DFT results

| Formula | Case | Theory | Remark | Zn 1s XPS binding energy shift (initial-state approximation) referenced to the mean of all Zn sites in the defect-free film [eV] | ΔEB(Zn 1s, initial state) with respect to the same site in the defect-free cell [eV] |
|---|---|---|---|---|---|
| InGaZnO₄ in the amorphous phase | Zn atom (neighbours O at 1.89 and 1.99 Å; H at 1.57 Å; nearest metal Zn at 2.94 Å; 1.57 Å from the defect) at an O vacancy holding one H (charge +1; as H on metal; the missing O was bonded to 1 Ga and 2 Zn; nearest metals Zn at 1.8 Å, Zn at 2.6 Å, Ga at 3.5 Å, Zn at 3.6 Å and Zn at 3.6 Å) | r2SCAN meta-GGA | not checked against measurements; a learned potential made the glass; includes a lasting rearrangement of the glass; without the cell's charged background, about 0.2 eV higher per unit of positive charge; with the core hole its sign may differ | 1.41 | 1.30 |